Calculated properties

At the HSE06 level, a defect pair of a N interstitial and a Si-on-Al substitution (N_i–Si_Al) in wurtzite AlN (charge -1, spin 1/2, about C1 symmetry, nucleus: Al with 4 N at 1.89 to 1.93 Å, 2.7 Å from the atom with the most spin) (remark: this charge is never the stable one; the isotropic part lacks core polarization) shows an a_iso(²⁷Al) of -4.85 MHz and a ²⁷Al anisotropic hyperfine constant b (A∥ = a + 2b) of 6.30 MHz.